When Al24SnGe4TcO48 [C2/m] is calculated with r²SCAN, the E_form is -2.94 eV per atom. We ran r²SCAN on BaSrPd₃P₃ [#71] and found that its shear modulus of elasticity is 45 GPa and its Young's modulus (Y) is 117 GPa. When Fe₂Pt₃Al [#10] is calculated with r²SCAN, the maximum local magnetic moment is 3.23 Bohr magnetons, the volume magnetization μ0M is 0.00 T, the modulus of the electron spin polarization P(EF) is 0.00 % and the energy gain of the FM state over the most stable alternative spin configuration is -9 meV per magnetic atom. When Ti2CrC3 [P63/mmc] is calculated with r²SCAN, the E_form is -0.63 eV per atom. We ran HSE on HfAl₄C₄ [#164] and found that its computed Eg is 0.45 eV. We ran r²SCAN on A15 Ta₃Si [#223] and found that its density ρ is 14.31 g/cm3, its formation energy with respect to competing phases is 182 meV per atom, its crystal binding energy relative to isolated atoms is 7.44 eV per atom and its density of states at the Fermi level is 1.15 per eV per atom. When Ta3Si (PTi3 type, P42/n) is measured, the density is 14.11 g/cm³. When KB₄CN₃ [#194] is calculated with r²SCAN, the magnetic moment is 0.00 μB per atom. When LaYCdSe4 [Imma] is calculated with r2SCAN+rVV10, the mean atomic volume is 30.2 Å³ per atom. When Cd₂₁PtSe₂₂ [#2] is calculated with HSE, the E_form is -0.59 eV per atom. When NaY2Al7C7 [R3m] is calculated with r²SCAN, the E_form is -0.32 eV per atom. We ran an optimally tuned hybrid with spin-orbit coupling on HgCdSi₂As₄ [#82] and found that its computed Eg is 0.88 eV. We ran r²SCAN on the H interstitial in LiAlSnSiN₄ [#82] and found that its relaxation volume of one H interstitial is 9.1 Å³ and its H-induced change in net cell magnetic moment (one atom added) is 0.00 Bohr magnetons.